formula; symmetry; case; theory; remark; result
a-InGaZnO (In:Ga:Zn = 1:3:2); -; nearest metal to an H on metal at an O vacancy holding one H (charge +1); HSE06 ΔSCF on r²SCAN geometries; "not checked against measurements; a learned potential made the glass; without the cell's charged background, about 0.2 eV higher per unit of positive charge; some sites include a lasting rearrangement of the glass"; "average Ga 2p binding energy shift for 18 sites occupied by Ga, with respect to the Ga average in the defect-free film 0.36 eV; lower end of the range of Ga 2p binding-energy shifts ΔE_b at 18 Ga sites (zero at the Ga mean of the film without defects) -0.03 eV; shift in Ga 2p core-electron binding energy (ΔCEBE) from the Ga average of the film without defects, maximum of 18 gallium sites 0.81 eV; ΔBE(Ga 2p) vs. the defect-free film's Ga mean, avg. of the 14 sites bonded to 3 O + 1 H 0.36 eV"
amorphous In-Ga oxide (In:Ga = 1:2); -; "Ga atom (with a share of the trapped electrons; neighbours O at 1.90, 1.91 and 1.92 Å; nearest metal In at 2.68 Å; 2.62 Å from the defect) at an O vacancy holding one H (charge -1; as H on metal; the missing O was bonded to 3 Ga; nearest metals Ga at 2.0 Å, Ga at 2.0 Å, Ga at 2.6 Å, In at 3.2 Å and Ga at 3.3 Å)"; HSE06 ΔSCF on r²SCAN geometries; "not checked against measurements; a learned potential made the glass; metals trap two of the electrons, and in HSE06 such forms are almost never as stable as charge +1; without the cell's charged background, about 0.2 eV higher per unit of positive charge"; Ga 2p core-level shift (CLS) from the mean Ga binding energy in the pristine film -0.82 eV
a-InGaZnO (In:Ga:Zn = 4:1:1); -; "Ga atom (with a share of the trapped electrons; neighbours O at 1.85, 1.87 and 1.90 Å; nearest metal In at 2.79 Å; 1.66 Å from the defect) at an O vacancy with one H 3.7 Å away (charge -1; as H on metal; the missing O was bonded to 4 In; the metals nearest to the vacant site are Ga at 1.7 Å, In at 1.7 Å, In at 1.8 Å, In at 3.2 Å and Zn at 3.6 Å)"; HSE06 ΔSCF on r²SCAN geometries; "not checked against measurements; a learned potential made the glass; it may ionize in a larger cell; metals trap two of the electrons, and in HSE06 such forms are almost never as stable as charge +1; without the cell's charged background, about 0.2 eV higher per unit of positive charge"; Ga 2p core-level shift (CLS) from the mean Ga binding energy in the pristine film -0.68 eV
a-InGaZnO (In:Ga:Zn = 1:4:1); -; "Ga atom (with a share of the trapped electrons; neighbours O at 1.96, 2.04, 2.07 and 2.17 Å; nearest metal Ga at 2.87 Å; 1.81 Å from the defect) at an O vacancy holding one H (charge -1; as H on metal; the missing O was bonded to 1 In and 2 Ga; nearest metals In at 1.8 Å, Ga at 1.8 Å, Ga at 2.4 Å, Ga at 3.2 Å and Ga at 3.3 Å)"; r²SCAN ΔSCF; "not checked against measurements; a learned potential made the glass; metals trap two of the electrons, and in HSE06 such forms are almost never as stable as charge +1; without the cell's charged background, about 0.2 eV higher per unit of positive charge"; Ga 2p core-level shift (CLS) from the mean Ga binding energy in the pristine film -0.43 eV
amorphous indium gallium oxide with an atomic In:Ga ratio of 1:5; -; "Ga atom (neighbours O at 1.88, 1.92, 1.93 and 1.94 Å; H at 1.69 Å; nearest metal Ga at 2.80 Å; 1.69 Å from the defect) at an O vacancy holding one H (charge +1; as H on metal; the missing O was bonded to 4 Ga; nearest metals Ga at 1.9 Å, Ga at 2.1 Å, Ga at 2.5 Å, Ga at 2.7 Å and Ga at 3.0 Å)"; HSE06 ΔSCF on r²SCAN geometries; "not checked against measurements; a learned potential made the glass; the structure isn't a minimum in HSE06; includes a lasting rearrangement of the glass; without the cell's charged background, about 0.2 eV higher per unit of positive charge"; Ga 2p core-level shift (CLS) from the mean Ga binding energy in the pristine film -0.11 eV
amorphous indium gallium oxide with an atomic In:Ga ratio of 2:1; -; "Ga atom (neighbours O at 1.82, 1.87, 1.95, 2.12 and 2.19 Å; nearest metal In at 3.06 Å), defect-free quenched configuration #3"; LAK ΔSCF on r²SCAN geometries; "not checked against measurements; a learned potential made the glass"; Ga 2p core-level shift (CLS) from the mean Ga binding energy in the pristine film -0.04 eV
zinc-blende GaAs; F-43m; As_Ga-O_As complex, charge -1, atom: Ga with 1 O at 1.89 Å and 3 As at 2.44 to 2.56 Å, 1.9 Å from the defect; HSE06 ΔSCF on r²SCAN geometries; "such values missed their lab check, which had only other elements; one k-point can split like atoms by about 0.3 eV; it probably gave Ga-O's shift in GaAs the wrong sign"; E_B(Ga 2p) − E_B(Ga 2p, perfect crystal) -0.14 eV
Si3N4/GaN (polar faces); -; "Ga atom (bonded to 3 N at 1.92 to 1.93 Å; 2.0 Å from the defect's centre; 5.9 Å into the GaN from the interface at the Ga face (0001) of GaN) at an N vacancy (charge +1; 6.0 Å into the GaN from the interface at the N face (000-1) of GaN) in a stack"; PBEsol ΔSCF on HSE06 geometries; "atoms' shifts narrowly missed their lab check; one small model of the interface"; "Ga 2p BE shift (reference: mean line position inside defect-free GaN) 0.57 eV; initial-state Ga 2p CLS vs. the mean line of the defect-free GaN interior 0.97 eV; final-state contribution to the Ga 2p binding-energy shift relative to the mean line inside defect-free GaN -0.40 eV"
a-InGaZnO (In:Ga:Zn = 1:1:4); -; "Ga atom (neighbours O at 1.79, 1.83, 1.84 and 1.94 Å; nearest metal In at 3.04 Å), defect-free quenched configuration #6"; r²SCAN ΔSCF; "not checked against measurements; a learned potential made the glass"; Ga 2p core-level shift (CLS) from the mean Ga binding energy in the pristine film 0.17 eV
amorphous In-Ga-Zn oxide (In:Ga:Zn = 3:2:1); -; "Ga atom (neighbours O at 1.86, 1.87, 1.99 and 2.04 Å; H at 1.67 Å; nearest metal Zn at 2.85 Å; 1.67 Å from the defect) at interstitial H (charge -1; as H on metal; nearest metals Ga at 1.7 Å, Zn at 1.7 Å, Ga at 2.4 Å, In at 2.9 Å and In at 2.9 Å)"; r²SCAN ΔSCF; "not checked against measurements; a learned potential made the glass; usually not the lowest form at this charge; without the cell's charged background, about 0.2 eV higher per unit of positive charge"; Ga 2p core-level shift (CLS) from the mean Ga binding energy in the pristine film -0.31 eV
a-InGaZnO (In:Ga:Zn = 1:2:1); -; "Ga atom (neighbours O at 1.85, 1.86 and 1.87 Å; H at 1.56 Å; nearest metal In at 3.12 Å; 1.56 Å from the defect) at interstitial H (charge -1; as H on metal; nearest metals Ga at 1.6 Å, Zn at 2.6 Å, Ga at 2.8 Å, Zn at 2.9 Å and In at 3.0 Å)"; LAK ΔSCF on r²SCAN geometries; "not checked against measurements; a learned potential made the glass; usually not the lowest form at this charge; includes a lasting rearrangement of the glass; without the cell's charged background, about 0.2 eV higher per unit of positive charge"; Ga 2p core-level shift (CLS) from the mean Ga binding energy in the pristine film -0.62 eV
amorphous indium gallium oxide with an atomic In:Ga ratio of 3:1; -; "Ga atom (neighbours O at 1.83, 1.91, 1.93, 1.96 and 2.16 Å; nearest metal In at 3.13 Å; 2.69 Å from the defect) at interstitial H (charge +1; as a hydroxyl; nearest metals In at 2.6 Å, Ga at 2.6 Å, Ga at 2.7 Å, In at 2.9 Å and In at 2.9 Å)"; r²SCAN ΔSCF; "not checked against measurements; a learned potential made the glass; without the cell's charged background, about 0.2 eV higher per unit of positive charge"; Ga 2p core-level shift (CLS) from the mean Ga binding energy in the pristine film 0.12 eV